First-principles data

When a film of tetragonal GeO2 (110) on cubic GaAs (110) is calculated with r2SCAN+rVV10 with HSE06 band edges, the band offset VBM(GeO2) − VBM(GaAs) is -2.50 eV and the band offset CBM(GeO2) − CBM(GaAs) is -0.0580 eV.
When cubic LuPd (100) grown on cubic CaO (100), fit 2 is calculated with r2SCAN+rVV10, the closest atomic contact across the interface is 2.07 Å and the interfacial dipole shift is 2.78 eV.
We ran r2SCAN+rVV10 with HSE06 band edges on a film of cubic GaP (111)B on rhombohedral Th3N4 (0001) and found that its band offset VBM(GaP) − VBM(Th3N4) is 0.145 eV and its band offset CBM(GaP) − CBM(Th3N4) is 0.123 eV.
When P6/mmm NbAu2(11-20) on Fm-3m SrS(100) is calculated with r2SCAN+rVV10 (remark: this method failed a lab check: work of separation), the work of separation W_sep is 1.18 J/m².
When Fm-3m NaF(100) on Pm-3m Ca3PN(110) is calculated with r2SCAN+rVV10, the work of separation W_sep is 0.451 J/m², the closest atomic contact across the interface is 2.30 Å and the interfacial dipole shift is -0.785 eV.
When R-3 Mo3Te4(10-11) on P42/nmc ZrO2(001) is calculated with r2SCAN+rVV10 (remark: this method failed a lab check: work of separation), the work of separation W_sep is 0.603 J/m².
When trigonal Ta4CO [P-3m1, #164] is calculated with r2SCAN, the ΔHf is -0.86 eV atom⁻¹.
When a film of rhombohedral AlF3 (01-12) on tetragonal ZrO2 (100) is calculated with r2SCAN+rVV10 with HSE06 band edges, the band offset VBM(AlF3) − VBM(ZrO2) is -7.15 eV and the band offset CBM(AlF3) − CBM(ZrO2) is -2.10 eV.
We ran a dielectric-dependent hybrid + SOC on the BaTi0.75Hf0.25O3/SrSnO3 interface grown on BaTi0.75Hf0.25O3(001) and found that its band offset VBM(BaHf0.25Ti0.75O3) − VBM(SrSnO3) is 0.735 eV, its calculated bandgap of BaTi0.75Hf0.25O3 is 3.42 eV and its calculated bandgap of SrSnO3 is 4.32 eV.
When Mo (110) on top of HfO2 (001) (tetragonal zirconia structure) is calculated with r2SCAN+rVV10 (remark: this method failed a lab check: a work of adhesion's change between two substrates), the work of separation W_sep is 2.12 J/m², the Wad (capped at 2γ_metal) is 2.12 J/m² and the θc is 112 degrees.
We ran r2SCAN+rVV10 with HSE06 band edges on a film of orthorhombic BiF3 (100) on cubic InP (111)A, fit 2 and found that its band offset VBM(BiF3) − VBM(InP) is -3.41 eV.
When Re(0001) on N-ended TaN(11−21) (ε-TaN structure) is calculated with r2SCAN+rVV10, the work of separation W_sep is 3.77 J/m², the Wad (capped at 2γ_metal) is 3.77 J/m², the θc is 80.0 degrees and the interfacial separation is 1.18 Å.
We ran r2SCAN on A15 W3Si [Pm-3n] and found that its cell volume per atom is 14.8 A^3/atom.
We ran r2SCAN+rVV10 on Hf (0001) on top of MgO (110) (rock salt structure) and found that its interfacial separation is 2.28 Å.
We ran r2SCAN with HSE06 band edges on the a-HfSiO4/Ru3Pt interface (remark: a learned potential made the glass; doubtful) and found that its hole Schottky barrier is 3.96 eV.
We ran r2SCAN on a Li contact on Ge (111) and found that its interfacial energy σ is -1.50 J/m².